Calculated properties

Calculations on Lu₄N₂S₃ in C2/m, No. 12 with r²SCAN yield a ΔHf of -2.20 eV atom⁻¹. With r2SCAN+rVV10, we obtain for Ga2BiAs in P-4m2 a calculated density of 6.57 g/cm³, an energy relative to competing phases of 68 meV/atom, a crystal binding energy relative to isolated atoms of 3.07 eV atom⁻¹ and a N(EF) of 0.01 per eV per atom. Calculations on the Fe₅Ge(0001) surface in P3̄m1, No. 164 with r²SCAN yield a ΔE_O* (r2SCAN) of -0.714 eV. With DFT-LDA, we obtain for nickel dissolved at low concentration in N₄ScTi₃ in Cmmm, No. 65 a solution energy of Ni of 1.46 eV, an enthalpy of solution of Ni at saturation of 1.46 eV and a misfit volume of Ni of 1.8 Å3. With r2SCAN+U, we obtain for Cr₂Li₃MnO₆ in P1̄, No. 2 a theoretical minimum vertical gap between the valence and conduction bands of 1.94 eV. With r²SCAN, we obtain for HeV8C8 in Imm2 (no spin) a theoretical energy band gap of 0.00 eV. Calculations on Au₂Sc in I4/mmm, No. 139 with r²SCAN yield a modulus of elasticity in shear of 52 GPa and a tensile modulus of 137 GPa. Calculations on Ir₃Nd₅ in P4/ncc, No. 130 with r²SCAN yield a bulk elastic modulus of 76 GPa. With r²SCAN, we obtain for Ni₃Sn₄Th₃ in I4̄3d, No. 220 an average volume per atom of 22.5 A^3/atom. Calculations on Na₃NbO₁₂Si₃Zr in Cc, No. 9 with r2SCAN+rVV10 yield a net spin moment of 0.00 μB/atom. Calculations on Ba2Ca3Al5Si5 in P-6m2 with r²SCAN yield a ΔHf of -0.46 eV atom⁻¹. With r2SCAN+rVV10, we obtain for La2Ni2I in P63/mmc an average surface energy γ_avg of the Wulff particle of 0.78 J m-2, a percentage of total facet area from the dominant form in the equilibrium morphology of 35 %, a Wulff shape flatness of 1.844, an equilibrium crystal shape (ECS) elongation of 1, a degree of sphericity of the equilibrium crystal habit of 0.89 and an E_form (5 nm NP) of -0.595 eV atom⁻¹. With GGA-PBEsol, we obtain for the (001) facet of zirconium digermanide (ZrGe₂) in Cmcm, No. 63 a vacuum work function of 4.19 eV. Calculations on Ga3AlN4 in Pm (start: r²SCAN) with GW (G0W0@r2SCAN) yield a theoretical energy band gap of 4.12 eV. When Al0.25Ga0.75N (alloy) is measured, the optical gap is 4.2 eV (film, nanostructure, 10 K, approximate absorption edge, waveguide layer in GaN quantum dot heterostructure, photoluminescence excitation). With r2SCAN+U, we obtain for Fe₃GeH₄Li₁₂O₃₂P₈ in P1̄, No. 2 a ΔHf of -2.29 eV atom⁻¹. With the study of doping limits (r2SCAN+rVV10, against HSE06's band edges), we obtain for In3AsSe3 in Cm an EC − EF at the n-type doping limit of -0.269 eV. With r²SCAN, we obtain for AgNa₂Sb in Cmcm, No. 63 a modulus of elasticity in shear of 16 GPa and a tensile modulus of 40 GPa. Calculations on alpha-thorium disilicide with r²SCAN yield a modulus of elasticity in shear of 45 GPa and a tensile modulus of 119 GPa. With r2SCAN+U+rVV10, we obtain for the Na₂Ni₃O₅(102̄) surface in P1̄, No. 2 a specific surface energy of 1.25 J m-2. Calculations on the (11-1) surface of Mn2Al2Sb in C2/m with r²SCAN yield a vacuum work function of 4.26 eV. Calculations on the BeNi₇Si₁₆(111) surface in Fm3̄m, No. 225 (non-spin-polarized) with r²SCAN yield a specific surface energy of 1.12 J m-2. Calculations on HfLi₂O₆Te in R3, No. 146 with r²SCAN yield a calculated density of 6.52 g/cm³, an energy relative to competing phases of -9 meV/atom and a crystal binding energy relative to isolated atoms of 5.21 eV atom⁻¹. With r²SCAN, we obtain for Ge₄Ho₃Si in P6̄2c, No. 190 (remark: 4f moments left out) a net spin moment of 0.00 μB/atom. With r²SCAN, we obtain for FeLi₂Pd₃ in Cmmm, No. 65 a maximum atomic magnetic moment μ_max of 3.48 μ_B, a saturation magnetization of 0.58 T, a magnitude of the spin polarisation P at the Fermi energy of 43 % and a magnetic energy difference ΔE = E_other − EFM (lowest-energy other order) of 23 meV per magnetic atom.